HSEsol run on NaNiO2 (P2_1/c, no. 14), (010) face, 13.5 Å film finished: calculated band gap = 2.1 eV
HSE06 run on MoSn5 (I4/mcm, no. 140), (100) face, 7.1 Å film finished: calculated band gap = 0.0 eV